| Compound | Method | Remark | Result |
|---|---|---|---|
| the reaction CH2C(CH)OH* → CH2C(CH)O* + H* on Ru(10-15) | harmonic transition-state theory on optB88-vdW//rev-vdW-DF2 | the same calculation in rev-vdW-DF2 missed its lab check on barriers | log10 of the forward rate constant in s⁻¹ (200 °C) 10.2; log10 of the forward rate constant in s⁻¹ (300 °C) 10.7; log10 of the forward rate constant in s⁻¹ (400 °C) 11.1; log10 of the backward rate constant in s⁻¹ (300 °C, per site at unit coverages) 2.8 |
| surface reaction MoO((CH3)3CN)(ads) → MoO(ads) + (CH3)3CN(ads) on Mo(110) | harmonic transition-state theory on optB88-vdW//rev-vdW-DF2 | the same calculation in rev-vdW-DF2 missed its lab check on barriers; a ligand is bound by another atom than usual; no saddle, and the path may rise further | log10 of the forward rate constant in s⁻¹ (200 °C) 9.1; log10 of the forward rate constant in s⁻¹ (300 °C) 9.8; log10 of the forward rate constant in s⁻¹ (400 °C) 10.2 |